Calculated properties

At the HSE06 on r2SCAN geometries level, the monoclinic β polymorph of Ga2O3 (C2/m) with Ga-site Nb doping (site fraction 8.33%, dopant density 3.2×10²¹/cm³) (periodically repeated neutral dopants, site with 6 O neighbors and point symmetry m, r2SCAN lattice constants of the pristine host, no SOC) (remark: not checked against measurements; other states lie between the host-like edges) shows a calculated eigenvalue gap between occupied and empty bands of the doped system on the k-mesh used of 0.105 eV. According to HSE06 on r2SCAN geometries, β-Ga2O3 (C2/m) with Se on 2.78% of the O sites (1.6×10²¹ cm⁻³) (periodic array of neutral dopants, site beside 3 Ga (1 of them tetrahedral), at the undoped r2SCAN lattice, no spin-orbit coupling) (remark: not checked against measurements; other states lie between the host-like edges) has a calculated eigenvalue gap between occupied and empty bands of the doped system on the k-mesh used of 3.194 eV.